Computed values

* TbTe$_{3}$(010) slab (Cmcm), top layer 2 Te, then Tb: r2SCAN+rVV10 outward relaxation of surface Te atoms relative to the slab center 0.02 angstrom
* LiCuO (I4/mmm), Zn on Cu's site: r2SCAN with HSE06 band edges charge-state transition level (+/0) referenced to the VBM 1.59 eV, charge-state transition level (+/0) under the CBM 0.70 eV, charge-state transition level (0/-) referenced to the VBM 1.97 eV, charge-state transition level (0/-) under the CBM 0.32 eV